DFT results

1. AgCdO<sub>4</sub>P in No. 63, -1% biaxial strain parallel to (001): GGA-PBE mean electron mass 0.33 electron masses
2. S<sub>2</sub>Zr, sheet, +1.5% uniaxial strain along the shortest lattice vector: LDA electron affinity 5.57 eV